{"compound": "AgF2H", "space_group": "R-3m", "system": "-1% isotropic strain within the (0001) plane", "method": "DFT (PBEsol)", "out-of-plane strain normal to (0001) [%]": 1.378}